{"compound": "ThO2", "space_group": "I41/amd", "method": "PBE0", "calculated E_g [eV]": 5.3, "lab value": "ThO2 (Fm-3m): band gap 5.75 eV"}